r²SCAN run on L21 InCu₂Sc finished: shear modulus = 52 GPa, Young's modulus = 135 GPa
r²SCAN run on Ni₄MnHf [F4̄3m, cubic] finished: density = 10.28 g/cm³, energy above competing phases = 27 meV/atom, cohesive energy = 5.11 eV/atom, states at Fermi level = 0.81 per eV per atom
r2SCAN+rVV10 run on Th₂CsAs₂P [P3̄m1, trigonal], elements: metals finished: energy of the cheapest swap of two unlike atoms = 4.47 eV
r²SCAN run on TaTi₂HfC₃N [R3m, rhombohedral] finished: formation energy = -1.19 eV per atom
rev-vdW-DF2 run on LaSb2Se [Cmcm] finished: formation energy = -1.02 eV per atom
r²SCAN run on Ti₂HfO₆ [C2/m, monoclinic] finished: bulk modulus = 189 GPa
r2SCAN+rVV10 run on Ca2SeS [R3m] finished: shear modulus = 40 GPa, Young's modulus = 97 GPa
HSE06 run on CsLu2CuTeSe3 [P3m1] finished: computed least direct gap = 2.18 eV, computed band gap with spin-orbit coupling = 1.44 eV